Simulation summary

[PET-OMAD, anharmonic (SCPH), static frequency at 300 K, on a structure that the potential relaxed and DFT didn't] BaInReO6 (space group #188), temperature: 300: lowest static optical phonon frequency at Γ (SCPH, ML potential, 300 K) = 41 cm-1